With r2SCAN+rVV10 shifted to the HSE06 gap, we obtain for BiGaTe (space group Cm) a refractive index at 589 nm (at 8° from c) of 3.82, a refractive index at 589 nm (along b) of 3.88 and a refractive index at 589 nm (nearly perpendicular to the bc plane) of 4.30.
Calculations on Nb6PdGa (space group Pm-3) with DFT-r2SCAN (remark: metallic, and in good metals electrons carry most of the heat) yield a bulk over shear modulus of 2.55, a longitudinal sound speed of 5.63 km/s, a transverse sound speed of 2.86 km/s, a mean sound speed of 3.20 km/s, a Debye temperature of 369 K and a minimum lattice thermal conductivity of 0.95 W/(m K).
Calculations on La5BiS4 (space group C2/m) with r2SCAN+rVV10 yield a colour CIELAB (L*) of 54, a colour CIELAB (a*) of -7, a colour CIELAB (b*) of -6 and a colour CIELAB (C*) of 9.
Calculations on Fe2PtGe (space group P4/mmm) with DFT-r2SCAN yield a reflectance (450 nm) of 47 %, a reflectance (550 nm) of 47 %, a reflectance (633 nm) of 53 % and a reflectance (650 nm) of 55 %.